MgYNi2Si2 (No. 164) / DFT (PBEsol) (remark: without LO-TO splitting) / ω_max(Γ): 367 cm^-1
Hf2CuGa (No. 225), (110) surface, thickness t = 9.2 Å / DFT-LDA / electron work function: 4.41 eV